First-principles data

According to r2SCAN+rVV10 with HSE06 band edges, a Ca(110)/MgMoN2(10-12) Schottky contact (remark: this method failed a lab check: a barrier's change between two metals on one substrate) has an n-type Schottky barrier of 1.10 eV and a p-type Schottky barrier of 0.181 eV.
According to r2SCAN+rVV10 with HSE06 band edges, a Nb3Pt(111)/AlNbO4(001) Schottky contact (remark: this method failed a lab check: a barrier's change between two metals on one substrate) has an n-type Schottky barrier of 0.354 eV and a p-type Schottky barrier of 4.76 eV.
At the r2SCAN+rVV10 with HSE06 band edges level, Ni(111) on AlF3(11−20) (rhombohedral trifluoride structure) shows an n-type Schottky barrier of 1.89 eV.
At the r2SCAN+rVV10 with HSE06 band edges level, P63/mmc Tl(0001) on F-43m CdTe(110), fit 3 (remark: this method failed a lab check: a barrier's change between two metals on one substrate) shows an n-type Schottky barrier of 0.372 eV and a p-type Schottky barrier of 0.920 eV.
According to r2SCAN+rVV10 with HSE06 band edges, Sn(100)/HfSiO4(100) has an n-type Schottky barrier of 2.64 eV.
According to r2SCAN+rVV10 with HSE06 band edges, a Cu(111)/AlGaAs2(100) [zincblende (110)] Schottky contact, coincidence cell 3 (remark: this method failed a lab check: a barrier's change between two metals on one substrate) has an n-type Schottky barrier of 0.942 eV and a p-type Schottky barrier of 0.808 eV.
At the r2SCAN+rVV10 with HSE06 band edges level, a LaCd(110)/c-BN(110) Schottky contact (remark: this method failed a lab check: a barrier's change between two metals on one substrate) shows an n-type Schottky barrier of 2.50 eV and a p-type Schottky barrier of 3.29 eV.
At the r2SCAN+rVV10 with HSE06 band edges level, a PdSi(101)/YOF(0001) Schottky contact, coincidence cell 2 (remark: this method failed a lab check: a barrier's change between two metals on one substrate) shows an n-type Schottky barrier of 3.60 eV and a p-type Schottky barrier of 3.06 eV.
According to r2SCAN+rVV10 with HSE06 band edges, P63/mmc Ho(0001) on I41/amd TbPO4(100) (remark: this method failed a lab check: a barrier's change between two metals on one substrate; 4f levels left out) has an n-type Schottky barrier of 2.11 eV and a p-type Schottky barrier of 5.80 eV.
According to r2SCAN with HSE06 band edges, the In2AsP(001)–Ho interface (remark: this method failed a lab check: a barrier's change between two contacts on one III–V crystal; this method failed a lab check: a barrier's change between two nitrides or other such compounds on Si or Ge; 4f levels left out) has an n-type Schottky barrier of -0.500 eV and a p-type Schottky barrier of 1.25 eV.
At the r2SCAN+rVV10 with HSE06 band edges level, an Ir3Ge7(110)/cubic CdS(110) Schottky contact (remark: this method failed a lab check: a barrier's change between two metals on one substrate) shows an n-type Schottky barrier of 0.169 eV and a p-type Schottky barrier of 1.94 eV.
At the r2SCAN+rVV10 with HSE06 band edges level, a MoB2(10-11)/Te(10-10) Schottky contact (remark: this method failed a lab check: a barrier's change between two metals on one substrate) shows an n-type Schottky barrier of 0.278 eV and a p-type Schottky barrier of 0.134 eV.
According to r2SCAN+rVV10 with HSE06 band edges, Fm-3m Cu(110) on Fm-3m ZrO2(110), fit 4 (remark: this method failed a lab check: a barrier's change between two metals on one substrate) has an n-type Schottky barrier of 1.61 eV and a p-type Schottky barrier of 3.38 eV. As measured, Cu on ZrO2 has a Schottky barrier for electrons of 3.25 eV (ALD film on (100) Si, internal photoemission).
According to r2SCAN+rVV10 with HSE06 band edges, a TaB2(10-11)/tetragonal HfO2(100) Schottky contact (remark: this method failed a lab check: a barrier's change between two metals on one substrate) has an n-type Schottky barrier of 2.14 eV and a p-type Schottky barrier of 4.17 eV.
At the r2SCAN+rVV10 with HSE06 band edges level, a Cu2SnTe3(010)/AlAs(100) Schottky contact (remark: this method failed a lab check: a barrier's change between two metals on one substrate) shows an n-type Schottky barrier of 1.10 eV and a p-type Schottky barrier of 0.882 eV.
According to r2SCAN with HSE06 band edges, the InGaP2(110)–HfC interface (remark: this method failed a lab check: a barrier's change between two contacts on one III–V crystal; this method failed a lab check: a barrier's change between two nitrides or other such compounds on Si or Ge) has an n-type Schottky barrier of 0.824 eV and a p-type Schottky barrier of 0.909 eV.